Task: estimate the r2SCAN with HSE06 band edges result for EuSi2 on Ge (111).
Answer: electron Schottky barrier 0.679 eV and hole Schottky barrier -0.0262 eV

Task: estimate the r2SCAN meta-GGA result for a NbRu electrode on amorphous ZrO2 (remark: a learned potential made the glass).
Answer: Φm,vac (separated metal slab) 4.04 eV and work of separation W_sep without relaxation 3.12 J/m2

Task: estimate the r2SCAN+rVV10 result for Pm-3m LaB6(111) on F-43m AlAs(110).
Answer: shortest nearest-neighbor distance across the interface 2.12 Å and interface dipole barrier -0.747 eV

Task: estimate the r2SCAN+rVV10 result for cubic YB6 (111) on top of tetragonal AgAlS2 (103).
Answer: shortest nearest-neighbor distance across the interface 1.94 Å and interface dipole barrier -1.35 eV

Task: estimate the r2SCAN+rVV10 result for cubic MgO (100) on top of rhombohedral RbLuO2 (0001).
Answer: ideal work of separation 0.189 J/m2, shortest nearest-neighbor distance across the interface 3.64 Å and interface dipole barrier 0.301 eV

Q: What does r2SCAN+rVV10 give for cubic Co (110) on top of orthorhombic Cu2GeTe3 (010)?
A: The ideal work of separation is 2.10 J/m2, the shortest nearest-neighbor distance across the interface is 2.48 Å and the contact potential difference is 0.0434 eV.

Task: estimate the r2SCAN+rVV10 result for rhombohedral CuInO2 (01-12) on top of tetragonal NbO2 (100).
Answer: ideal work of separation 0.965 J/m2, shortest nearest-neighbor distance across the interface 1.95 Å and interface dipole barrier 0.327 eV

Q: What does r2SCAN+rVV10 give for cubic ScAs (100) on top of orthorhombic CaZrO3 (001) (remark: this method failed a lab check: work of separation)?
A: The ideal work of separation is 1.13 J/m2.

Q: What does HSE06 + spin-orbit coupling give for In0.5625Al0.125Ga0.3125P/GaP0.875Sb0.125 on Al0.0625Ga0.9375As(001)?
A: The CBO (second layer relative to the first layer) is -0.0642 eV, the VBO (first layer relative to the second layer) is -0.436 eV, the calculated band gap of the first layer is 2.00 eV and the calculated band gap of the second layer is 1.50 eV.

Task: estimate the r2SCAN+rVV10 result for tetragonal CuBS2 (103) on top of orthorhombic Al4CO4 (110).
Answer: ideal work of separation 0.915 J/m2, shortest nearest-neighbor distance across the interface 1.31 Å and interface dipole barrier 1.03 eV

Q: What does r2SCAN+rVV10 with HSE06 band edges give for a film of cubic GaP (110) on cubic NaF (100)?
A: The VBO (film relative to the substrate) is 4.48 eV and the CBO (film relative to the substrate) is -2.15 eV.

Task: estimate the r2SCAN+rVV10 result for hexagonal Ti3SiC2 (0001) on top of tetragonal CuAlS2 (101).
Answer: shortest nearest-neighbor distance across the interface 2.37 Å and interface dipole barrier 0.422 eV

Q: What does HSE06 with r2SCAN's spin-orbit shift give for LaOI on WSe2?
A: The calculated band gap of the bottom layer is 1.72 eV and the calculated band gap of the top layer is 4.50 eV.

Task: estimate the r2SCAN+rVV10 with HSE06 band edges result for 1L-GaSe/1L-ZrNBr.
Answer: CBO (top layer relative to the bottom layer) 1.08 eV

Q: What does r2SCAN+rVV10 give for P4/mmm BaNb4O6(001) on F-43m ZnSe(110) (remark: this method failed a lab check: work of separation)?
A: The ideal work of separation is 0.559 J/m2.

Task: estimate the r2SCAN meta-GGA result for CaFe2O4-type calcium gallate.
Answer: formation enthalpy -2.5 eV per atom

Q: What does r2SCAN+rVV10 with HSE06 band edges give for a film of cubic SrCl2 (111) on trigonal HfS2 (0001)?
A: The VBO (film relative to the substrate) is -1.45 eV and the CBO (film relative to the substrate) is 3.35 eV.

Task: estimate the r2SCAN+rVV10 result for hexagonal HfB2 (0001) on top of cubic InP (111)B (remark: this method failed a lab check: work of separation).
Answer: ideal work of separation 3.72 J/m2

Task: estimate the r2SCAN+rVV10 result for rhombohedral Fe2O3 (0001) on top of rhombohedral Cr2O3 (0001).
Answer: ideal work of separation 3.59 J/m2, shortest nearest-neighbor distance across the interface 2.04 Å and interface dipole barrier -0.908 eV

Q: What does r2SCAN+rVV10 give for orthorhombic Bi2TeO6 (010) on top of cubic AlP (110), fit 2?
A: The ideal work of separation is 1.90 J/m2, the shortest nearest-neighbor distance across the interface is 1.67 Å and the interface dipole barrier is -0.0793 eV.

Task: estimate the r2SCAN+rVV10 result for cubic HoTe (100) on top of rhombohedral GeTe (11-20).
Answer: shortest nearest-neighbor distance across the interface 2.85 Å and interface dipole barrier -1.00 eV

Q: What does r2SCAN+rVV10 give for the TiN (001)–Y2O3 (110) interface (remark: this method failed a lab check: a work of adhesion's change between two substrates)?
A: The ideal work of separation is 1.17 J/m2, the work of adhesion Wad (at most 2γ_metal) is 1.17 J/m2 and the Young–Dupré contact angle is 110 degrees.

Q: What does r2SCAN+rVV10 with HSE06 band edges give for a film of tetragonal Sr3SiO5 (110) on orthorhombic YScO3 (110)?
A: The VBO (film relative to the substrate) is 0.563 eV and the CBO (film relative to the substrate) is -0.129 eV.

Q: What does a dielectric-dependent hybrid + spin-orbit coupling give for the junction between NaNbO3 and CaZrxGe1−xO3 (x = 0.5), pseudomorphic on KSbO3(001) (remark: this method failed a lab check: barrier for electrons)?
A: The CBO (second layer relative to the first layer) is 2.57 eV.

Task: estimate the r2SCAN+rVV10 result for Fm-3m MgS(100) on Pn-3m SiC2N4(110).
Answer: ideal work of separation 0.626 J/m2, shortest nearest-neighbor distance across the interface 2.09 Å and interface dipole barrier -0.471 eV

Q: What does HSE06 + spin-orbit coupling give for the junction between ZnxCd1−xSe (x = 0.5) and HgxZn1−xSe (x = 0.5), pseudomorphic on InP(001)?
A: The CBO (second layer relative to the first layer) is -0.621 eV, the VBO (first layer relative to the second layer) is -0.285 eV, the calculated band gap of the first layer is 1.75 eV and the calculated band gap of the second layer is 0.845 eV.

Task: estimate the r2SCAN+rVV10 result for cubic Al (111) on top of monoclinic Ca3V2O8 (201) (remark: this method failed a lab check: work of separation).
Answer: ideal work of separation 0.870 J/m2

Q: What does r2SCAN+rVV10 with HSE06 band edges give for a film of rhombohedral Cr2O3 (10-11) on cubic YN (100)?
A: The VBO (film relative to the substrate) is -1.13 eV and the CBO (film relative to the substrate) is 2.35 eV.

Task: estimate the r2SCAN+rVV10 result for cubic Pb (110) on top of rhombohedral CaPtF6 (11-20), fit 2 (remark: this method failed a lab check: work of separation).
Answer: ideal work of separation 1.16 J/m2

Task: estimate the r2SCAN+rVV10 with HSE06 band edges result for P-3m1 ThCu2P2(0001) on P63/m Ca5P3O12F(11-20).
Answer: VBO (film relative to the substrate) 3.25 eV and CBO (film relative to the substrate) -3.94 eV

Q: What does HSE06 + spin-orbit coupling give for GaSb/Hg0.125Cd0.3125Mg0.5625Se on GaSb(110)?
A: The VBO (first layer relative to the second layer) is 1.88 eV, the calculated band gap of the first layer is 0.593 eV and the calculated band gap of the second layer is 2.04 eV.

Q: What does a dielectric-dependent hybrid + spin-orbit coupling give for the junction between SrTiO3 and YInO3, pseudomorphic on YInO3(001) (remark: this method failed a lab check: barrier for electrons)?
A: The CBO (second layer relative to the first layer) is 1.23 eV.